{"compound": "rock-salt KCl", "space_group": "Fm-3m", "system": "(110) surface, 15.8 Å film", "method": "r2SCAN", "surface energy γ [J/m^2]": 0.3, "measured": "KCl (Fm-3m): surface energy = 0.11 J/m² (298 K)"}
{"compound": "t-ZrO2", "system": "P-on-O substitution, 1 out of 16", "method": "PBEsol", "net spin magnetic moment per cell [μB]": 1, "maximum spin magnetic moment on a single atom [μB]": 0.314}
{"compound": "awaruite (Ni3Fe)", "system": "(111) surface plane, 8.1-Å-thick slab", "method": "vdW-DF-C09", "net spin moment [μ_B/atom]": 1.2}
{"compound": "h-WO3", "space_group": "P6/mmm", "system": "neutral missing O atom (site 1 of 2), 24-atom supercell", "method": "SCAN", "remark": "doubtful: the moment doesn't fit the electron count, so bands are partly filled on this k-mesh", "net spin magnetic moment per cell [μB]": 0.687, "maximum spin magnetic moment on a single atom [μB]": 0.282}